{"compound": "EuMn(CO3)2", "space_group": "R-3", "method": "r²SCAN+U", "formation energy [eV atom⁻¹]": -2.1}
{"compound": "Li2CsSbS4", "space_group": "I-42m, No. 121", "method": "r²SCAN+rVV10", "formation energy [eV atom⁻¹]": -1.0}
{"compound": "CsGaH", "space_group": "C2/m", "method": "r²SCAN+rVV10", "formation energy [eV atom⁻¹]": -0.2}
{"compound": "La2NiSn", "space_group": "Pnma", "method": "r²SCAN", "formation energy [eV atom⁻¹]": -0.7}
{"compound": "Ni2TiMgSb2", "space_group": "I-42d, No. 122", "method": "r²SCAN", "formation energy [eV atom⁻¹]": -0.6}
{"compound": "RhZr5Sb3", "space_group": "P63/mcm, No. 193", "method": "r²SCAN", "formation energy [eV atom⁻¹]": -0.8}
{"compound": "RuFe4W", "space_group": "F-43m, No. 216", "method": "r²SCAN", "formation energy [eV atom⁻¹]": 0.1}
{"compound": "In8Au2Pd3", "space_group": "Cmmm, No. 65", "method": "r²SCAN", "formation energy [eV atom⁻¹]": -0.4}
{"compound": "Mg2VNi3Bi3", "space_group": "Cc", "method": "r²SCAN", "formation energy [eV atom⁻¹]": -0.2}
{"compound": "AgPdTa3", "space_group": "I4mm, No. 107", "method": "r²SCAN", "formation energy [eV atom⁻¹]": -0.1}
{"compound": "double perovskite NbGdSr2O6", "method": "r²SCAN", "formation energy [eV atom⁻¹]": -3.3}
{"compound": "Ba5Y8Co4O21", "space_group": "I4/m", "method": "r²SCAN+U", "formation energy [eV atom⁻¹]": -3.1}
{"compound": "LaCm3(PO4)4", "space_group": "Cm, No. 8", "method": "r²SCAN", "formation energy [eV atom⁻¹]": -3.2}
{"compound": "CrPtSe4", "space_group": "C2/m, No. 12", "method": "r²SCAN+rVV10", "formation energy [eV atom⁻¹]": -0.5}
{"compound": "Hf2Ti3Rh", "space_group": "R-3m", "method": "r²SCAN", "formation energy [eV atom⁻¹]": -0.4}
{"compound": "Au2MgCa8", "space_group": "C2/m, No. 12", "method": "r²SCAN", "formation energy [eV atom⁻¹]": -0.3}
{"compound": "Np2O2Se", "space_group": "P-3m1, No. 164", "method": "r²SCAN", "formation energy [eV atom⁻¹]": -3.1}
{"compound": "InMg4La5", "space_group": "P4/mmm, No. 123", "method": "r²SCAN", "formation energy [eV atom⁻¹]": -0.2}
{"compound": "RhPd8Pt2", "space_group": "C2/m", "method": "r²SCAN", "formation energy [eV atom⁻¹]": 0.0}
{"compound": "Mo6ThRb8O24", "space_group": "C2/c, No. 15", "method": "r²SCAN", "formation energy [eV atom⁻¹]": -2.4}
{"compound": "AmTh4O10", "space_group": "I4/mmm, No. 139", "method": "r²SCAN", "formation energy [eV atom⁻¹]": -4.0}
{"compound": "Mg2In9Sn", "space_group": "P4/mmm", "method": "r²SCAN", "formation energy [eV atom⁻¹]": 0.0}
{"compound": "C10H14Cl2CoN2O2", "space_group": "P-1, No. 2", "method": "r²SCAN+rVV10", "formation energy [eV atom⁻¹]": -0.3}
{"compound": "SnZnAu14", "space_group": "P4/mmm, No. 123", "method": "r²SCAN", "formation energy [eV atom⁻¹]": 0.0}
{"compound": "IrRhNi2", "space_group": "Pmm2, No. 25", "method": "r²SCAN", "formation energy [eV atom⁻¹]": 0.0}
{"compound": "PaCu3Rb2Cl12", "space_group": "C2/m, No. 12", "method": "r²SCAN+U+rVV10", "formation energy [eV atom⁻¹]": -1.5}
{"compound": "Ga3Au2Y", "space_group": "C2/m, No. 12", "method": "r²SCAN", "formation energy [eV atom⁻¹]": -0.5}
{"compound": "Fe5Zr3P4", "space_group": "Pm, No. 6", "method": "r²SCAN", "formation energy [eV atom⁻¹]": -0.8}
{"compound": "Ga3Pd4YSr2", "space_group": "P-4m2, No. 115", "method": "r²SCAN", "formation energy [eV atom⁻¹]": -0.8}
{"compound": "Au5Pt2Ba12", "space_group": "C2/m, No. 12", "method": "r²SCAN", "formation energy [eV atom⁻¹]": -0.6}
{"compound": "SnGa2Sr5", "space_group": "I4/mcm, No. 140", "method": "r²SCAN", "formation energy [eV atom⁻¹]": -0.5}
{"compound": "Ga4YLa2", "space_group": "Immm, No. 71", "method": "r²SCAN", "formation energy [eV atom⁻¹]": -0.7}